Calculated properties

compound	symmetry	theory	energy offset between the first and second valence bands [eV]
K3Na2TlBr6	C2/m	r2SCAN+rVV10	0.83